Simulation summary

Task: estimate the r2SCAN and r2SCAN+rVV10 result for CaZn(TeO3)2 in C2/c.
Answer: high-frequency dielectric constant 3.42, lattice contribution to the static dielectric constant 5.56, refractive index n 1.85, refractive index anisotropy (Δn) 0.093, reflectance in the transparent region below the gap 0.089 and electronic part of the polarisability (α_el) 18.0 Å³ per formula unit

Q: What does DFT (r2SCAN) give for orthorhombic SrPd2Ga5 intermetallic in Immm?
A: The phonon energy at which the cumulative resistivity at 77 K reaches 50% of its total is 7.7 meV.